Calculated properties

Crystal & Symmetry & System & Functional & εs \\
\hline
SrAlInSnO6 & R3 & +2% biaxial strain in the (11-20) plane & DFT-PBEsol & 10.3 \\